Computed values

We ran r2SCAN on the complex of an interstitial O atom and a substitutional S_Cu defect in copper (Cu) in #225 (108-site supercell, pair distance 3.19 Å, no shared host neighbors, O coordinated to 6 Cu) and found that its off-center displacement of S is 0.28 Å.
When the formation of MoNF2* and H* from Mo(NH)F2* on the Mo/N-terminated β-Mo2N(001) slab is calculated with harmonic transition-state theory on rev-vdW-DF2 (remark: this method missed its lab check on barriers; the barrier may be too low, as DFT didn't follow the whole path), the log₁₀ of the forward rate constant kf (s⁻¹) at 200 °C is 2.0, the log₁₀ of the forward rate constant kf (s⁻¹) at 300 °C is 3.9, the log₁₀ of the forward rate constant kf (s⁻¹) at 400 °C is 5.2 and the log10 of the backward rate constant in site⁻¹ s⁻¹ at 300 °C and unit coverages is 3.6.
We ran r²SCAN+rVV10 on the reaction Si-N + NH3 → Si-NH2 + H-N of one molecule with one Si-N bond in Si2N2O (amorphous) (at one 1.87 Å bond picked for a low product, with the attacked Si bonded to 1 O and 3 N, and the leaving N to 3 Si at angles of 89° and 153° to the bond, at the transition state) (remark: a learned potential made the glass; the highest of 2 saddles) and found that its Bader atomic charge Q of the attacked silicon centre is 3.12 e, its QTAIM charge of the leaving N atom is -2.14 e, its Bader charge of the nitrogen from the molecule is -1.54 e and its net atomic charge of the transferred H from Bader analysis is 0.46 e.
When polar orthorhombic (Pca21) ZrO2 with Ce on 6.25% of the cation sites (stress-free, one quasi-random Zr30Ce2O64 cell, uniform polarization reversal with the polar and spacer layers swapping roles) is calculated with r2SCAN (remark: the same calculation in r2SCAN+rVV10 missed its lab check; real films switch at far lower fields), the Ec (intrinsic, max. path slope, forward) is 8.7 MV/cm and the intrinsic switching field from the maximum slope of the energy path, backward is 8.7 MV/cm.
We ran ωB97M-V/SMD//B3LYP-D4 on the Si(OSiH3)(OH)2-OSiH3 + OH⁻ + N(CH3)4⁺ reaction (aqueous, Si-O cleavage, SiO2 cluster model) (1 M pre-complexed etchant, +3 explicit H2O, associative route) (remark: this method missed its lab check) and found that its Gibbs free energy barrier at 25 °C (largest rise from the reactants or any preceding minimum) is 57.5 kJ mol⁻¹ and its log10 k (Eyring, per bond, k in s⁻¹, 25 °C, 1 M preassociated etchant) is 2.7.
We ran r2SCAN on the (32-53) twin boundary in hexagonal close-packed ruthenium and found that its closest Ru-Ru approach is 2.42 Å.
We ran RPBE ΔSCF on r²SCAN+rVV10 geometries on a surface Ru atom (bonded to H, 6 Al and 4 Ru, and to C and Hf of the adsorbate; 0.2 Å above the adsorbate-free surface's top heavy atom) beside reacted HfCp(NMe2)3 (split into C11H22HfN3 (on Al and Ru) and H (on Ru)) on bare (110) face of RuAl (adsorbed at an areal density of 1.00/nm²) (remark: its lab check passed, but had no case like this; its calibration, in a metal, may not carry over; other products may be lower) and found that its Ru 3d5/2 XPS peak position on a Fermi-referenced binding-energy scale calibrated with one measured line is 279.39 eV.
When an O interstitial next to As substituting for Si in 4H-silicon carbide (4H polytype, charge 0, spin 1/2, on the quasi-cubic site of Si, about C1 symmetry, nucleus: C with 4 Si at 1.86 to 1.88 Å, 1.86 Å from the atom with the most spin) is calculated with HSE06 (remark: this charge is never the stable one; probably depends on the cell's size; rough, as it's sensitive to the k-mesh), the ¹³C hyperfine A-tensor eigenvalue closest to zero is 46.6 MHz, the ¹³C hyperfine principal value A2 (intermediate in magnitude) is 46.8 MHz, the largest-magnitude principal value of the ¹³C hyperfine tensor is 47.4 MHz and the core-polarization correction to the ¹³C Fermi-contact hyperfine coupling is 1.96 MHz.
When hydroxylated β-Ga2O3(010) (5.8 terminal + 5.8 bridging OH per nm²) with adsorbed H2S (adsorbed as the whole molecule, 0.73 per square nanometre) is calculated with r²SCAN+rVV10, the q_ads (Bader, net) is 0.08 e and the vacuum level shift upon adsorption is -0.09 eV.
We ran r2SCAN on an O atom (bonded to 4 In; 2.95 Å from the defect) at interstitial H (charge +1; as a hydroxyl; nearest metals In at 2.6 Å, In at 2.7 Å, In at 2.9 Å, In at 3.0 Å and In at 3.2 Å) in In-Zn-O in the amorphous phase (In:Zn at. ratio 5:1) (remark: such values missed their lab check; a learned potential made the glass) and found that its ¹⁷O QCC (C_Q) is 2.97 MHz and its EFG asymmetry parameter η is 0.32.
When the reaction ZnEt2 → C4H9Zn* + H* (by C-H scission; ZnEt2 = diethylzinc) at a full inhibitor layer of (dimethylamino)trimethylsilane (bound by SiMe3(NMe2) → SiC5H14N* + ½ H2; 2.0 per nm²) on clean Mo(110) (1.54 nm² surface unit cell, gas-phase pressure of 10 Pa) is calculated with transition-state theory on r²SCAN+rVV10 (remark: not checked against measurements; an unconfirmed saddle; other bonds change too; the inhibitors move aside, over an unknown barrier; with estimated vibrations), the log10 of the reverse rate constant in s⁻¹ at 250 °C is -7.5.
When an isolated slab with 6 metal-atom layers built from bulk P21/c HfO2 in the (100) orientation (after adsorption of 4 H2O per 27 Å² on each of the two surfaces) is calculated with LDA on r²SCAN+rVV10 geometries (remark: not checked against measurements), the total energy referenced to the bulk monoclinic (P21/c) crystal and isolated H2O molecules at T = 0 K is -482.3 meV per cation.
We ran PBEsol on rescaled r²SCAN geometries on a freestanding 0.64 nm (001) film of rhodium silicide (RhSi) in #62 (8-atomic-layer slab, Si-terminated on both sides, unrelaxed spacing of 0.93 Å to the subsurface Rh layer) (remark: not checked against measurements) and found that its energy ΔE above the bulk crystalline phase (T = 0 K) is 0.627 eV per atom and its effective surface energy γ_eff at 0 K (excess energy per nominal area) is 2.36 J m⁻².
When a suspended 4-cation-layer-thick TiO2 membrane cut parallel to the (101) plane of anatase (I41/amd) (lattice relaxed parallel to the surface, original as-cut areas, both faces bare) is calculated with HSE06 on r²SCAN+rVV10 geometries (remark: not checked against measurements; the k-mesh can miss a band edge), the average bulk-based EA of the two surfaces is 4.75 eV.
We ran r²SCAN+rVV10 on the 180° domain wall on (100) in tetragonal PbTiO3 (held at its room-temperature lattice) and found that its mean Ti bond length in the bulk-like region of a domain is 2.010 Å, its mean Pb bond length in the bulk-like region of a domain is 2.653 Å, its mean bond length of Ti at the wall is 2.004 Å, its mean bond length of Pb at the wall is 2.819 Å, its Pb mean bond length (moving domain wall, transition state) is 2.827 Å and its Ti mean bond length (moving domain wall, transition state) is 1.994 Å.
We ran DD-r²SCAN on As on Si's site next to interstitial Cl in diamond cubic Si in Fd-3m (in its lowest form at each charge) (remark: the pair may not be bound) and found that its (+2/0) thermodynamic transition level above the valence band edge is 0.42 eV, its pressure dependence of the (+2/0) level above EV, d(ET − EV)/dP is -6 meV/GPa and its pressure coefficient of EC − ε(+2/0) is -11 meV/GPa.
When Rh6 cluster adsorbed on monolayer MoTe2 (no chemical reaction with the support) is calculated with rev-vdW-DF2 (remark: the same calculation in r2SCAN+rVV10 missed its lab check; rests on an intact structure that is metastable against reacting with the surface; the flat form isn't level), the energy of the heaped or upright form less the flat-lying form is -0.84 eV.
We ran r²SCAN+rVV10//rev-vdW-DF2 on the reaction Sc(Me-amd)Cp2* + H* → Sc(Me-amd)(Cp)* + CpH* on Al/Sc-terminated Al3Sc(111) (Me-amd: N,N'-dimethylacetamidinate) (remark: this method puts whole depositions too far uphill) and found that its reaction energy with each species adsorbed separately is -0.25 eV.
When C substituting for Mg in magnesium oxide (MgO) in #225 (defect charge -2, 2S = 2, off-center C (vacancy-interstitial-like geometry), n_def = 1×10²⁰ cm⁻³, phonon-carrier scattering not included) is calculated with PBEsol (partly with r²SCAN force constants) + T-matrix and Boltzmann transport (remark: the same calculation in r2SCAN missed its lab check on dopants that give free carriers; leaves out scattering by the defect's spin or reorientation), the average phonon-defect scattering rate at 2 THz due to the mass difference only is 0.024 ns⁻¹, the average phonon-defect scattering rate at 3 THz due to the mass difference only is 0.12 ns⁻¹, the average phonon-defect scattering rate at 4 THz due to the mass difference only is 0.40 ns⁻¹, the average phonon-defect scattering rate at 6 THz due to the mass difference only is 2.1 ns⁻¹, the average phonon-defect scattering rate at 8 THz due to the mass difference only is 9.9 ns⁻¹ and the average phonon-defect scattering rate at 12 THz due to the mass difference only is 14 ns⁻¹.
We ran r²SCAN on r²SCAN+rVV10 geometries on a C atom (in a molecule with no bond to the surface; bonded to 3 H and C; C-C 1.52 Å; one of 2 alike) of intact adsorbed Zr(NEtMe)4 on OH-terminated amorphous SiO2 (4.1 OH nm⁻²) (adsorbed at an areal density of 0.69/nm²) (remark: one small patch, and a learned potential made the glass; the surface is metastable, as it has a lower form; at best metastable, as a reacted form is lower) and found that its Q_Bader of C (ground state) is -0.04 e, its C Bader charge (core-hole state, incl. hole charge) is -1.10 e and its Bader electron gain ΔN of the adsorbate in response to core ionization (overestimates the transferred charge) is 0.05.
We ran r²SCAN-D4/SMD//B3LYP-D4 on the aqueous cleavage of the Si-N bond of Si(NH2)3-N(CH3)SiH3 (a cluster model of SiCN) by water (helped by H3PO4) (3 further explicit waters, etchant at 1 mol/L, associative path) (remark: this method missed its lab check; no saddle was found, so a constrained structure stands in for it) and found that its G_rel of the 1st TS (forming Si–O bond, 25 °C, zero at separated reactants) is -2.6 kJ mol⁻¹ and its Gibbs energy of the ninth transition state relative to the separated reactants (Si-N breaks, 25 °C) is -39.0 kJ/mol.
We ran r²SCAN on HSE06 geometries on a N vacancy next to P substituting for Si in beta-silicon nitride (charge +1, spin 1/2, on the N site with 3 Si at a mean 1.74 Å, about C1 symmetry, nucleus: P with 3 N at 1.68 Å, part of the defect and with the most spin) (remark: this charge is never the stable one) and found that its site spin magnetisation (Voronoi-cell integration) is 0.284 electrons.
We ran rev-vdW-DF2 on the reaction Ni(Cp)* + H* → Ni* + CpH* on Ni/Si-terminated NiSi(111) (remark: this method missed its lab check; the saddle is only one stage's, and another may be higher; DFT didn't follow the whole path) and found that its Ea relative to separately adsorbed reactants is 1.54 eV.
When a single silicon atom on the (0001) face of titanium is calculated with transition-state theory on r²SCAN+rVV10 with PBEsol's prefactor (remark: this method missed its lab check on barriers; only a scale, as the barrier is under 3 kT), the single-path hopping rate in the most favourable direction at 25 °C is 1.3e+12 s⁻¹, the single-path hopping rate in the most favourable direction at 100 °C is 1.8e+12 s⁻¹, the single-path hopping rate in the most favourable direction at 250 °C is 2.6e+12 s⁻¹ and the single-path hopping rate in the most favourable direction at 400 °C is 3.1e+12 s⁻¹.
When NCCN(ads) → 2 CN(ads) on Rh(111) is calculated with rev-vdW-DF2, the carbon–carbon distance in the transition structure (bond being broken) is 1.95 Å, the transition-state imaginary-mode wavenumber with immobile slab atoms, sign dropped is 469 cm-1, the net adsorbate charge at the transition state from Bader analysis is -0.99 e and the change in forward activation energy on including zero-point energy is -0.10 eV.
We ran ωB97M(2)//PBE0-D3(BJ) on the gas-phase reaction YCp3 → YCp2 + Cp (remark: not checked against measurements) and found that its bond dissociation enthalpy, ΔH_298 is 405.1 kJ mol⁻¹.
When sulfur incorporated at one Al lattice site 4.0 Å beneath the Al3Ti(110) surface (Al-terminated) is calculated with RPBE on rescaled rev-vdW-DF2 geometries (remark: the same calculation in rev-vdW-DF2 missed its lab check on pure metals), the reaction energy for substituting S for Al, consuming H2S(g) and releasing H2(g) and Al(s) is 0.10 eV.
When the gas-phase reaction Zr(OSiMe3)4 → Zr(OSiMe3)3 + OSiMe3 is calculated with a collision-limit estimate on ωB97M(2)//PBE0-D3(BJ) (remark: not checked against measurements), the log10 of the upper limit to the high-pressure-limit rate constant (s⁻¹) at 200 °C is -41.4, the log10 of the upper limit to the high-pressure-limit rate constant (s⁻¹) at 300 °C is -30.5 and the log10 of the upper limit to the high-pressure-limit rate constant (s⁻¹) at 400 °C is -22.8.
We ran HSE06 on r²SCAN+rVV10 geometries on HfO2:Al (Pca2₁, 18.8% cation-site substitution, 4.69% of O sites vacant for charge balance) (fully relaxed, one Hf26Al6O61 SQS, uniform shift-across (SA) switching path through Pbcm, O passing through the cation planes) (remark: not checked against measurements; the polar phase is strongly distorted) and found that its polarization reversal barrier is 180.4 meV per formula unit.
We ran rev-vdW-DF2//r²SCAN+rVV10 on the etch step *Sr + *OH + HBr(g) → *Sr-Br + H2O(g) (HBr turning OH into H2O, with its Br going to Sr; once the site has reacted with 1 HBr) on clean SrO-terminated (001) surface of tetragonal SrTiO3 (1.21 nm² slab cell) (remark: not checked against measurements; other bonds change too) and found that its reaction energy ΔE = E(separated products) − E(separated reactants), best site found is -0.98 eV.
When wurtzite ZnO co-doped with Na (4.17% of cation sites) and Y (4.17% of cation sites) (zero stress, single Zn44Na2Y2O48 SQS, monodomain state) is calculated with r2SCAN (remark: the same calculation in r2SCAN+rVV10 missed its lab check), the d33 piezoelectric coefficient is 17.4 pm/V, the d31 piezoelectric coefficient is -8.0 pm/V, the d15 piezoelectric coefficient is -13.2 pm/V and the piezoelectric strain coefficient d33,f of a laterally clamped film, along c is 8.05 pm/V.
We ran r²SCAN+SOC on AuTl2 in #140 (r²SCAN geometry) and found that its Sharvin conductance per unit area through the (001) plane is 0.384 ×10¹⁵ S/m², its Sharvin conductance per unit area through the (100) plane is 0.449 ×10¹⁵ S/m², its Sharvin conductance per unit area through the (110) plane is 0.454 ×10¹⁵ S/m², its Sharvin conductance per unit area through the (101) plane is 0.401 ×10¹⁵ S/m² and its Sharvin conductance per unit area through the (111) plane is 0.417 ×10¹⁵ S/m².